When Zn substituting for Si (next to 4 Ge, 4 Mo, 1 Si and 1 W) in WMoGeSi3 (P4mm) (under +2% of biaxial strain in the (001) plane, 8.33% Zn) is calculated with DFT (LDA), the density of states within about 0.4 eV of the Fermi energy is 0.269 states/eV per atom.

We ran DFT-PBE on C substituting for N (site 5 of 8) in Si3Ge3N8 (Pm) (6.25% C) and found that its cell parameter a is 7.909 Å, its lattice parameter b is 3.033 Å, its unit-cell parameter c is 7.903 Å, its average distance from the dopant site to its 3 nearest neighbors is 1.840 Å and its change in average atomic volume is 1.361 %.

When a Mn substitutional in tetragonal Au (No. 139) ((001)-oriented, in-plane biaxial strain of +1.6%, 1 of 27 sites doped) is calculated with PET-OMat-S (machine-learned potential), the ΔE_sub is -0.45 eV.

When the (100) surface of InGaSTe (Pmn21) (8.2 Å film) is calculated with DFT-PBE, the calculated Eg (direct) is 0.762 eV.

We ran SevenNet-0 (machine-learned potential) on neutral antisite Te on the Se sublattice (site 1 of 2) in trigonal Ge₆S₃Se₂Te (No. 156) (pure-element reservoirs, 36-atom supercell) (remark: doubtful: it relaxed to a cell whose proportions differ from the given one's by over 8%) and found that its E_f is 0.32 eV.

We ran PET-OMat-S (machine-learned potential) on the neutral Se vacancy in a sheet of NbSe₂ (Se-rich environment, 36 atoms per supercell) and found that its E_f is 1.48 eV.

We ran DFT-PBE on Sn3Si (P3m1) and found that its density of states within about 0.4 eV of the Fermi energy is 0.141 states/eV per atom, its maximum zone-centre vibrational frequency of the computational cell is 310.6 cm^-1 and its mixing energy relative to Si and Sn in the P63/mmc structure is 119.1 meV atom⁻¹.

We ran DFT-r2SCAN on a neutral N interstitial in WMo3N4 (P-3m1) (32-atom cell, from the pure elements) (remark: doubtful) and found that its E_f is 2.89 eV.

We ran DFT-PBEsol on ZrSn2GeO8 (Pm) and found that its average distance from Sn to its 6 nearest neighbors is 2.064 Å and its average distance from Zr to its 6 nearest neighbors is 2.084 Å.

When the (110) surface of zinc-blende InSb (F-43m) (9.2 Å film) is calculated with DFT-HSE06, the electron affinity (EA) is 3.58 eV. In experiments on it, the electron affinity is 4.59 eV (single crystal, (110) face, photoelectric threshold minus gap).

We ran DFT (LDA) on Hg at the Al position (site 2 of 2) in monoclinic Al₄CdO₇ (No. 15) (Hg doping level: 12.5%) and found that its total spin magnetic moment of the cell is 1 μB and its maximum site-projected spin moment is 0.171 μB.

When a tetragonal TlCsClI(110) slab (No. 99) (slab thickness = 6.8 Å) is calculated with HSE06@PBE, the calculated bandgap energy is 4.11 eV.

When RhAuPb4 (I422) is calculated with PET-OMat-S (machine-learned potential), the single-crystal elastic constant C44 is 12.39 GPa.

We ran PBEsol+D3 on an orthorhombic ordered Ge₀.₅Si₀.₅O₂(010) slab (No. 65) (slab thickness = 12.3 Å) and found that its IP is 7.81 eV.

When Sb substituting for P in Ir2P (Fm-3m) (1 in 8) is calculated with rSCAN, the density of states within about 0.4 eV of the Fermi energy is 0.317 states/eV per atom.

We ran SevenNet-l3i5 (machine-learned potential) on tetragonal BiGaSr₅BaO₂ (No. 123) and found that its Hill-averaged shear modulus GH is 16.10 GPa, its E_Hill is 40.68 GPa, its single-crystal elastic constant C11 is 49.20 GPa, its single-crystal elastic constant C12 is 22.15 GPa, its single-crystal elastic constant C13 is 16.18 GPa and its single-crystal elastic constant C33 is 50.26 GPa.

We ran vdW-DF-cx on the (11-20) surface of InGaN2 (R3m) (8.5 Å film) (remark: doubtful: it includes the strain energy of another functional's geometry) and found that its surface energy per unit area is 1.57 J/m2.

We ran DFT-PBE on TiVO4 (Pmn21) and found that its volume per atom is 10.4 Å³ per atom.

We ran DFT-PBE on Pb at the Al position (site 2 of 2) in rhombohedral Al₂GaScS₆ (No. 146) (1 out of 6) and found that its cell parameter a is 6.279 Å, its unit-cell parameter c is 17.82 Å, its average distance from the dopant site to its 6 nearest neighbors is 2.974 Å and its change in average atomic volume is 7.764 %.

When WMoS4 (Cm) is calculated with r2SCAN+D3(BJ), the direction-averaged hole mass mh (harmonic mean) is 0.682 m_0.

When monoclinic Zn₃Be₂SeSTe₃ (No. 6) is calculated with revPBE (remark: doubtful: it includes the strain energy of another functional's geometry), the formation enthalpy is -0.49 eV/atom.

We ran SevenNet-0+D3(BJ) (machine-learned potential) on SiGeN2O (Cc) and found that its mixing energy relative to Ge₂N₂O and Si₂N₂O in the Cmc21 structure is 0.919 meV atom⁻¹.

We ran DFT-PBE on a tetragonal MnCaSi(100) slab (No. 129) (slab thickness = 7.9 Å) and found that its magnetization M is 0.71 μB per atom.

We ran vdW-DF-C09 on monoclinic CuNi (No. 12) and found that its magnetization M is 0.02 μB per atom.